{"compound": "Na(100) on top of Cu3Sn(021), coincidence cell 4", "method": "r2SCAN+rVV10", "separation work [J m-2]": 1.18, "shortest distance across the interface [Å]": 2.73, "ΔΦ (Na relative to Cu3Sn) [eV]": -1.81}
{"compound": "BeSe(110) on top of SnO(001)", "method": "r2SCAN+rVV10", "separation work [J m-2]": 0.181, "shortest distance across the interface [Å]": 3.91, "interface dipole [eV]": -0.0871}
{"compound": "YF3(111) (β-YF3 structure) covered by Pb(111)", "method": "r2SCAN+rVV10", "remark": "this method failed a lab check: a work of adhesion's change between two substrates", "ideal work of separation (W_sep) [J m-2]": 0.330, "work of adhesion (limited to the metal's work of cohesion) [J m-2]": 0.329, "contact angle (CA) [deg]": 107}
{"compound": "TaRu(101) on top of Pd(110)", "method": "r2SCAN+rVV10", "separation work [J m-2]": 4.80, "shortest distance across the interface [Å]": 2.41, "ΔΦ (TaRu relative to Pd) [eV]": -0.312}
{"compound": "V2O5(001) on top of ZnSnSb2(101)", "method": "r2SCAN+rVV10", "separation work [J m-2]": 0.704, "shortest distance across the interface [Å]": 1.89, "interface dipole [eV]": 2.56}
{"compound": "HfRu(100) on top of Mo3Ga(100)", "method": "r2SCAN+rVV10", "separation work [J m-2]": 4.76, "shortest distance across the interface [Å]": 2.42, "ΔΦ (HfRu relative to Mo3Ga) [eV]": -0.0313}
{"compound": "MgO(001) (rock salt structure) covered by Al(001)", "method": "r2SCAN+rVV10", "remark": "this method failed a lab check: a work of adhesion's change between two substrates", "ideal work of separation (W_sep) [J m-2]": 0.520, "work of adhesion (limited to the metal's work of cohesion) [J m-2]": 0.522, "contact angle (CA) [deg]": 124}
{"compound": "Mn2Au(001) on top of ScAs(100)", "method": "r2SCAN+rVV10", "separation work [J m-2]": 1.71, "shortest distance across the interface [Å]": 2.39, "ΔΦ (Mn2Au relative to ScAs) [eV]": -0.383}
{"compound": "LaOF(100) on top of CuInSe2(110)", "method": "r2SCAN+rVV10", "separation work [J m-2]": 1.13, "shortest distance across the interface [Å]": 1.98, "interface dipole [eV]": -2.42}
{"compound": "Fd-3m Si(110) on F-43m GaSb(110), fit 2", "method": "r2SCAN+rVV10", "separation work [J m-2]": 1.67, "shortest distance across the interface [Å]": 2.37, "interface dipole [eV]": 0.420}
{"compound": "CaHBr(001) on top of Bi2Ti4O11(100)", "method": "r2SCAN+rVV10", "separation work [J m-2]": 0.134, "shortest distance across the interface [Å]": 3.40, "interface dipole [eV]": -0.191}
{"compound": "LaPb3(110) on top of La2SiO5(100)", "method": "r2SCAN+rVV10", "remark": "this method failed a lab check: work of separation", "separation work [J m-2]": 0.887}
{"compound": "Cmcm ZrSi2(010) on Fm-3m TiN(100), fit 2", "method": "r2SCAN+rVV10", "separation work [J m-2]": 2.05, "shortest distance across the interface [Å]": 1.91, "ΔΦ (ZrSi2 relative to TiN) [eV]": 0.630}
{"compound": "YI3(0001) on top of cubic GeTe(111)", "method": "r2SCAN+rVV10", "separation work [J m-2]": 0.259, "shortest distance across the interface [Å]": 3.63, "interface dipole [eV]": -0.333}
{"compound": "hexagonal C(0001) on top of CrI3(0001)", "method": "r2SCAN+rVV10", "remark": "this method failed a lab check: work of separation", "separation work [J m-2]": 0.279}
{"compound": "AlGaN2(010) [wurtzite (10-10)] on top of monoclinic BiVO4(110)", "method": "r2SCAN+rVV10", "separation work [J m-2]": 1.05, "shortest distance across the interface [Å]": 1.90, "interface dipole [eV]": 0.455}
{"compound": "AlInP2(100) [zincblende (110)] on top of Ca2SnO4(010), coincidence cell 3", "method": "r2SCAN+rVV10", "separation work [J m-2]": 2.22, "shortest distance across the interface [Å]": 1.79, "interface dipole [eV]": 0.481}
{"compound": "I4/mmm TaNi2(112) on P4mm PbTiO3(100)", "method": "r2SCAN+rVV10", "remark": "this method failed a lab check: work of separation", "separation work [J m-2]": 2.60}
{"compound": "AgAlSe2(101) on top of Bi2O2Te(103)", "method": "r2SCAN+rVV10", "separation work [J m-2]": 0.867, "shortest distance across the interface [Å]": 1.76, "interface dipole [eV]": 1.51}
{"compound": "Ru(0001) on top of Pa(110)", "method": "r2SCAN+rVV10", "separation work [J m-2]": 5.36, "shortest distance across the interface [Å]": 2.48, "ΔΦ (Ru relative to Pa) [eV]": 1.34}
{"compound": "P212121 As2O5(101) on P4/nbm BaAl2Te4(100)", "method": "r2SCAN+rVV10", "separation work [J m-2]": 0.618, "shortest distance across the interface [Å]": 1.75, "interface dipole [eV]": 1.54}
{"compound": "Tm(10-11) on top of body-centered cubic W(110), coincidence cell 2", "method": "r2SCAN+rVV10", "separation work [J m-2]": 3.73, "shortest distance across the interface [Å]": 2.80, "ΔΦ (Tm relative to W) [eV]": -1.55}
{"compound": "PtSn(10-10) on top of AgAlO2(10-10)", "method": "r2SCAN+rVV10", "remark": "this method failed a lab check: work of separation", "separation work [J m-2]": 0.958}
{"compound": "ZnCl2(010) on top of YCuS2(100)", "method": "r2SCAN+rVV10", "separation work [J m-2]": 0.801, "shortest distance across the interface [Å]": 2.25, "interface dipole [eV]": 1.02}
{"compound": "P63/mmc V2GaC(0001) on P63/mmc Ti(0001)", "method": "r2SCAN+rVV10", "separation work [J m-2]": 5.11, "shortest distance across the interface [Å]": 2.73, "ΔΦ (V2GaC relative to Ti) [eV]": 0.163}
{"compound": "InP(110) on top of P2O5(100)", "method": "r2SCAN+rVV10", "separation work [J m-2]": 0.187, "shortest distance across the interface [Å]": 2.46, "interface dipole [eV]": 0.154}
{"compound": "Fm-3m Co2FeAl(111) on R-3m SmSI(0001)", "method": "r2SCAN+rVV10", "remark": "this method failed a lab check: work of separation", "separation work [J m-2]": 0.516}
{"compound": "ScAs(100) on top of InP(110), coincidence cell 2", "method": "r2SCAN+rVV10", "remark": "this method failed a lab check: work of separation", "separation work [J m-2]": 0.606}
{"compound": "Rb2HgO2(001) on top of CaS(100)", "method": "r2SCAN+rVV10", "separation work [J m-2]": 0.446, "shortest distance across the interface [Å]": 2.78, "interface dipole [eV]": -3.66}
{"compound": "Ba4As2O(001) on top of Ge4As2Te7(0001)", "method": "r2SCAN+rVV10", "separation work [J m-2]": 0.485, "shortest distance across the interface [Å]": 3.53, "interface dipole [eV]": -0.743}
{"compound": "TlI(111) on top of Si3Ge(210) [diamond structure (310)]", "method": "r2SCAN+rVV10", "separation work [J m-2]": 0.759, "shortest distance across the interface [Å]": 2.61, "interface dipole [eV]": -0.971}
{"compound": "TaNi3(010) on top of Cu3Sn(001)", "method": "r2SCAN+rVV10", "separation work [J m-2]": 3.57, "shortest distance across the interface [Å]": 2.30, "ΔΦ (TaNi3 relative to Cu3Sn) [eV]": 0.237}